tetragonal InLa₅Te₈ in I4̄, No. 82 | r2SCAN+rVV10 | calculated band gap 0.9 eV
orthorhombic V₂B₃ in Cmcm, No. 63 | r2SCAN meta-GGA | maximum ρλ over the transport axes 13.3 ×10⁻¹⁶ Ω m²
orthorhombic Cu₂Y₂Ge₃ in Cmcm, No. 63 | r2SCAN meta-GGA | shear elastic modulus 67.9 GPa | elastic modulus 167 GPa | Poisson's ratio 0.23 | theoretical density 6.83 g/cc | inverse volume compressibility 102 GPa | universal anisotropy index (5G_V/G_R + K_V/K_R − 6) 0.12
monoclinic CrVSi₄ in P2, No. 3 | r2SCAN meta-GGA | theoretical density 4.93 g/cc
Ba2UNpO6 in C2/m | r2SCAN+U | cell volume per atom 17 Å³ per atom
Li3NdSe3 in R-3 | r2SCAN meta-GGA | energy offset between the first and second valence bands 0.02 eV
LaY2N3 in C2/m | r2SCAN meta-GGA | conduction-band effective mass along the [101] axis 0.22 m_e | electron mass parallel to the b-axis 0.23 m_e | conduction-band effective mass along the [101̄] axis 0.31 m_e
PtCu2Sn4 in R-3m | r2SCAN meta-GGA | shortest Pt–Cu distance 2.63 angstrom | shortest Cu–Sn distance 2.66 angstrom | shortest Pt–Sn distance 2.76 angstrom
Y2PtAl3 in P63/mmc | r2SCAN meta-GGA | interband ε_2 at 0.5 eV 61 | interband ε_2 at 0.75 eV 42 | interband ε_2 at 1 eV 23 | interband ε_2 at 1.25 eV 19 | interband ε_2 at 1.5 eV 15 | interband ε_2 at 2 eV 21
triclinic GaGdBa₂S₅ in P1̄, No. 2 | r2SCAN+rVV10 | calculated minimum direct band gap 2.64 eV
monoclinic CrCuCaSe₃ in P2₁/m, No. 11 | r2SCAN meta-GGA | average QTAIM charge of Ca 1.50 e | average QTAIM charge of Cu 0.27 e | average QTAIM charge of Cr 1.28 e | average QTAIM charge of Se -1.02 e
YCu4Ge2 in Cmmm | r2SCAN meta-GGA | interband ε_2 at 3 eV 9.7 | interband ε_2 at 5 eV 7.6